Simulation summary

Calculations on an aluminum substitutional on silicon in Si4Ge3C (P-43m) (1-in-16 replacement) with GFN1-xTB (tight binding) yield a DOS near EF (about ±0.4 eV) of 0.265 states/eV per atom.
With DFT (LDA), we obtain for HfZr2Ti3NiAl2 (Amm2) a DOS near EF (about ±0.4 eV) of 1.056 states/eV per atom and an enthalpy of mixing ΔH_mix from the Amm2 end members Hf3Ti3NiAl2 and Zr3Ti3NiAl2 of 8.664 meV per atom.
Calculations on Ta3Ga (Pm-3n) with DFT (LDA) yield a DOS near EF (about ±0.4 eV) of 1.209 states/eV per atom.
With AM05, we obtain for a nickel substitutional on silicon in ZrCuSiAs (P4/nmm) (dopant: Ni, 25%) a DOS near EF (about ±0.4 eV) of 0.346 states/eV per atom.
With GFN1-xTB (tight binding), we obtain for an antimony substitutional on germanium in GeSi4C (P3m1) (1-in-4 replacement) a DOS near EF (about ±0.4 eV) of 0.205 states/eV per atom.
With rSCAN, we obtain for Ti3N2 (R-3c) a DOS near EF (about ±0.4 eV) of 0.484 states/eV per atom.
With rev-vdW-DF2, we obtain for hexagonal Laves phase YOs2 a DOS near EF (about ±0.4 eV) of 0.920 states/eV per atom.
Calculations on a zinc substitutional on germanium in ordered Sn0.5Ge0.5 (Fmmm) (4.17% Zn-doped, under +3% (001) epitaxial strain) with DFT-r2SCAN yield a DOS near EF (about ±0.4 eV) of 0.450 states/eV per atom.
With DFT-PBEsol, we obtain for a neutral vacancy on the silicon sublattice (next to 1 Ge and 3 Sn) in ordered Sn0.5Ge0.25Si0.25 (P3m1) (32 atoms/cell) a DOS near EF (about ±0.4 eV) of 0.237 states/eV per atom.
Calculations on a titanium substitutional on niobium in Ta2NbC2Si (I4mm) (1-in-5 replacement) with BLYP yield a DOS near EF (about ±0.4 eV) of 0.325 states/eV per atom.
With DFT (LDA), we obtain for VNbS4 (Cmmm) a DOS near EF (about ±0.4 eV) of 0.655 states/eV per atom.
Calculations on Pd3Hg (P63/mmc) with DFT-PBE (remark: doubtful) yield a DOS near EF (about ±0.4 eV) of 0.758 states/eV per atom.
With revPBE, we obtain for a gallium substitutional on aluminum in RhAl3 (Pm-3m) (1-in-24 replacement) a DOS near EF (about ±0.4 eV) of 0.312 states/eV per atom.
Calculations on Au3Cu (Cmmm) with DFT-PBEsol yield a DOS near EF (about ±0.4 eV) of 0.285 states/eV per atom.
With DFT-PBE, we obtain for an yttrium substitutional on lutetium in LuCu5 (I-4m2) (-2% (001) epitaxial strain, dopant fraction 1/4) a DOS near EF (about ±0.4 eV) of 0.453 states/eV per atom.
Calculations on a neutral tungsten-on-niobium antisite in NbWSe4 (Pmmn) (24 atoms/cell) with r2SCAN+rVV10 (remark: doubtful) yield a DOS near EF (about ±0.4 eV) of 0.360 states/eV per atom.